We ran r2SCAN on Pb2TeS (space group R-3m) and found that its lattice constant a is 4.422 angstrom and its length of lattice vector c is 21.61 angstrom.

When a neutral As-on-P antisite in Al4SbPAs2 (space group Pm) (32-atom cell, from the pure elements) is calculated with r2SCAN, the defect formation energy is 0.10 eV.

We ran PBEsol on Ga₃NO₃ (space group P6₃/m, no. 176) and found that its lattice constant a is 8.242 angstrom, its length of lattice vector c is 3.109 angstrom, its density is 4.924 g/cm^3, its average nearest-neighbor distance is 1.854 angstrom and its minimum interatomic distance is 1.828 angstrom.

We ran PBEsol on the (100) surface plane of titanium dioxide(B) (17.3-Å-thick slab) and found that its ionization energy is 7.53 eV. Measurements on TiO2 (anatase, I41/amd) find an ionisation energy of 7.3 eV (valence band maximum relative to vacuum).

We ran PBE on rock-salt tin telluride and found that its longitudinal wave velocity of the polycrystalline aggregate is 3.538 km s⁻¹, its transverse sound velocity v_t of the polycrystalline aggregate is 2.104 km s⁻¹ and its Debye temperature (elastic) is 216.5 K. Experiment gives SnTe (Fm-3m) a longitudinal speed of sound of 3.23 km/s (298 K), a transverse speed of sound of 1750 m/s, or 1.75 km/s (ultrasonic pulse echo) and a Debye temperature of 150 K (rock salt, 300 K).

We ran r2SCAN+rVV10 on a neutral Se vacancy in α-GeSe (space group Pnma) (32-atom cell) and found that its avg. 1NN radial relaxation around the defect (+ outward, − inward) is -0.451 angstrom and its largest host-atom relaxation distance is 0.504 angstrom.

We ran LDA on NdB₄C₂ (space group P4/mmm, no. 123) and found that its volume per atom is 8.9 Å³/atom.

When the (112̄0) surface plane of BeZn₂SSe₂ (space group P3m1, no. 156) (7.6-Å-thick slab) is calculated with PBEsol, the ionization energy is 5.88 eV.

When a free-standing 2D crystal of ordered Mo₀.₇₅W₀.₂₅S₂ is calculated with LDA, the ionization energy is 6.10 eV.

When neutral interstitial H in Y₂Sc₂InN₅ (space group C2/m, no. 12) (periodic cell with 30 atoms) is calculated with PBE+rVV10L, the computed widest band gap in the vicinity of the Fermi level is 0.834 eV and the computed HOMO-LUMO gap is 0.000 eV.

When a free-standing 2D crystal of ordered Al₀.₇₅Ga₀.₂₅Te₀.₅Se₀.₅ is calculated with vdW-DF2, the computed bandgap energy is 1.75 eV.

We ran PBE on a neutral O vacancy (next to 3 Al and 1 Zn) in ordered Mg₀.₅Zn₀.₅Al₂O₄ (space group F4̄3m, no. 216) (28-site supercell, all Δμ = 0 relative to the elemental phases) (remark: doubtful: it includes the strain energy of another functional's geometry) and found that its defect formation energy is 5.51 eV.

When the (110) surface plane of RuIr (space group P4/mmm, no. 123) (5.7-Å-thick slab) is calculated with PBE, the mean density of states in a window of roughly ±0.2 eV centred on E_F is 1.448 states/eV per atom.

When ordered PtS₀.₅SeTe₀.₅ (space group P3m1, no. 156) is calculated with r2SCAN+rVV10, the mean density of states in a window of roughly ±0.4 eV centred on E_F is 0.239 states/eV per atom.

When LiPd₂Cu (space group Fm3̄m, no. 225) is calculated with r2SCAN+rVV10, the mean density of states in a window of roughly ±0.4 eV centred on E_F is 0.435 states/eV per atom.

We ran LDA on the (110) surface plane of rock-salt hafnium carbide (8.1-Å-thick slab) and found that its γ_surf is 4.10 J/m^2. Experiment gives HfC (phase not stated) a mean surface energy of 2.13 J/m² (1723 K, multiphase equilibrium).